Calculated properties

crystal  system  functional  remark  result
amorphous Ga2O3  Ga atom (bonded to 4 O; 3.39 Å from the defect) (the lower in coupling of 2 such) at interstitial H (charge -1; as a hydroxyl; nearest metals Ga at 2.4 Å, Ga at 2.6 Å, Ga at 3.0 Å, Ga at 3.4 Å and Ga at 3.4 Å)  LAK on r2SCAN geometries  such values missed their lab check; a learned potential made the glass; metals trap two of the electrons; includes a lasting rearrangement of the glass  quadrupole coupling C_Q of ⁷¹Ga -20.2 MHz
amorphous gallium-zinc oxide (5:1 Ga:Zn)  Ga atom (bonded to 5 O; to 6 O without the defect; 3.11 Å from the defect) at interstitial H (charge -1; as H on metal; nearest metals Zn at 1.7 Å, Ga at 1.7 Å, Zn at 2.5 Å, Ga at 2.9 Å and Ga at 3.1 Å)  LAK on r2SCAN geometries  such values missed their lab check; a learned potential made the glass; usually not the lowest form at this charge  quadrupole coupling C_Q of ⁷¹Ga 29.7 MHz
amorphous gallium-zinc oxide (2:1 Ga:Zn)  Ga atom (bonded to 5 O; 3.95 Å from the defect) at an O vacancy (charge 0; the missing O was bonded to 2 Ga and 1 Zn; nearest metals Ga at 1.5 Å, Ga at 1.6 Å, Zn at 1.6 Å, Zn at 3.7 Å and Ga at 3.8 Å)  HSE06 on r2SCAN geometries  such values missed their lab check; a learned potential made the glass  quadrupole coupling C_Q of ⁷¹Ga -20.7 MHz
a-InGaZnO (In:Ga:Zn = 1:4:1)  Ga atom (bonded to 4 O at 1.82 to 1.96 Å), defect-free, quenched sample 7  LAK on r2SCAN geometries  such values missed their lab check; a learned potential made the glass  quadrupole coupling C_Q of ⁷¹Ga -25.7 MHz
amorphous indium-gallium oxide (1:5 In:Ga)  Ga atom (bonded to 4 O; 3.10 Å from the defect) at an O vacancy holding one H (charge +1; as H on metal; the missing O was bonded to 1 In and 2 Ga; nearest metals Ga at 1.7 Å, In at 2.1 Å, Ga at 2.3 Å, Ga at 3.2 Å and Ga at 3.4 Å)  HSE06 on r2SCAN geometries  such values missed their lab check; a learned potential made the glass  quadrupole coupling C_Q of ⁷¹Ga 11.9 MHz
amorphous gallium-zinc oxide (1:1 Ga:Zn)  Ga atom (bonded to 4 O; 3.65 Å from the defect) at an O vacancy (charge +2; the missing O was bonded to 2 Ga and 1 Zn; nearest metals Ga at 1.9 Å, Zn at 2.0 Å, Ga at 2.7 Å, Ga at 3.3 Å and Zn at 3.4 Å)  LAK on r2SCAN geometries  such values missed their lab check; a learned potential made the glass  quadrupole coupling C_Q of ⁷¹Ga -15.0 MHz
amorphous indium-gallium oxide (1:2 In:Ga)  Ga atom (neighbours O at 1.80, 1.92 and 1.92 Å; H at 1.55 Å; nearest metal Ga at 2.85 Å; 1.55 Å from the defect) at an O vacancy holding one H (charge -1; as H on metal; the missing O was bonded to 2 In and 1 Ga; nearest metals In at 1.9 Å, In at 1.9 Å, Ga at 1.9 Å, In at 3.3 Å and Ga at 3.5 Å)  HSE06 on r2SCAN geometries  such values missed their lab check; a learned potential made the glass; metals trap two of the electrons, and in HSE06 such forms are almost never as stable as charge +1  quadrupole coupling C_Q of ⁷¹Ga 33.4 MHz; field-gradient asymmetry η 0.70